Calculated properties

Task: estimate the DFT (r2SCAN) result for a neutral missing hafnium atom (V_{Hf}) (site 1 of 2) in Hf₃Si (I4/mmm) (Hf-rich limit, 36-atom supercell).
Answer: E_f 1.75 eV

Q: What does PET-OMat-S (machine-learned potential) give for a neutral missing calcium atom (V_{Ca}) (next to 12 Ca) in Ca₄La (R3̄m) (Ca-rich limit, 35-atom supercell)?
A: The E_f is 0.92 eV.

Task: estimate the hybrid DFT (HSE06) result for a neutral missing gallium atom (V_{Ga}) (site 3 of 3) in As₄Ga₃In₃Sb₂ (Pm) (supercell size: 24 atoms, reference: pure elements) (remark: doubtful: it includes the strain energy of another functional's geometry).
Answer: E_f 2.37 eV

Task: estimate the DFT (PBEsol) result for a neutral missing yttrium atom (V_{Y}) (next to 3 S and 3 Se) in S₃Se₂Y₆ (P1̄) (supercell size: 33 atoms, reference: pure elements) (remark: doubtful: it relaxed to a cell whose proportions differ from the given one's by over 8%).
Answer: E_f 1.83 eV

Q: What does DFT (r2SCAN) give for neutral antisite nickel on the aluminum sublattice (Ni_{Al}) (12-fold site) in Al₂NiTi (P3m1) (supercell size: 36 atoms, reference: pure elements)?
A: The E_f is -0.70 eV.

Task: estimate the DFT (PBEsol) result for a neutral H interstitial in Zn4HfSnO8 (P2/m) (28-atom cell, from the pure elements).
Answer: E_f 0.21 eV

Task: estimate the DFT (r2SCAN) result for a neutral missing phosphorus atom (V_{P}) (next to 4 Sc, 4 Ti and 1 Zr) in P₂ScTi₂Zr (I4mm) (supercell size: 30 atoms, reference: pure elements).
Answer: E_f 5.07 eV

Task: estimate the PET-OMat-S (machine-learned potential) result for a neutral B interstitial in HfZr3NbN5 (R3m) (30-atom cell, from the pure elements).
Answer: E_f 3.80 eV

Task: estimate the hybrid DFT (HSE06) result for a neutral missing oxygen atom (V_{O}) (next to 1 Al and 3 Ga) in ordered MgGa₁.₅Al₀.₅O₄ (R3m) (supercell size: 28 atoms, reference: pure elements) (remark: doubtful: it includes the strain energy of another functional's geometry).
Answer: E_f 5.99 eV

Q: What does rev-vdW-DF2 give for a neutral missing indium atom (V_{In}) (site 1 of 3) in AlAs₆In₅ (P1̄) (supercell size: 36 atoms, reference: pure elements) (remark: doubtful: it includes the strain energy of another functional's geometry)?
A: The E_f is 0.84 eV.

Q: What does DFT (LDA) give for neutral antisite antimony on the phosphorus sublattice (Sb_{P}) in ordered AlP₀.₂₅As₀.₂₅Sb₀.₅ (R3m) (supercell size: 32 atoms, reference: pure elements) (remark: doubtful: it includes the strain energy of another functional's geometry)?
A: The E_f is 0.50 eV.

Q: What does DFT (LDA) give for a neutral missing cadmium atom (V_{Cd}) (site 3 of 7) in ordered Cd₀.₈₇₅Hg₀.₁₂₅Se (P3m1) (supercell size: 48 atoms, reference: pure elements) (remark: doubtful: it includes the strain energy of another functional's geometry)?
A: The E_f is 3.71 eV.

Task: estimate the PET-OMat-S (machine-learned potential) result for a neutral Ge-on-Si antisite (next to 5 Si and 5 W) in W3GeSi5 (Fmm2) (27-atom cell, from the pure elements).
Answer: E_f 0.72 eV

Q: What does PET-MAD-S 1.6 (machine-learned potential) give for a neutral missing tungsten atom (V_{W}) in NbSe₈TiW₂ (P6̄m2) (supercell size: 36 atoms, reference: pure elements) (remark: doubtful: it includes the strain energy of another functional's geometry)?
A: The E_f is 4.18 eV.

Q: What does DFT (r2SCAN) give for a neutral missing nitrogen atom (V_{N}) (next to 3 Mo and 3 Nb) in MoN₄Nb₃ (P6̄m2) (supercell size: 32 atoms, reference: pure elements)?
A: The E_f is 1.26 eV.

Q: What does MACE-MPA-0 (machine-learned potential) give for a neutral missing niobium atom (V_{Nb}) in ordered Ta₀.₅Nb₀.₅Ru₂Rh (Pmm2) (supercell size: 32 atoms, reference: pure elements)?
A: The E_f is 4.05 eV.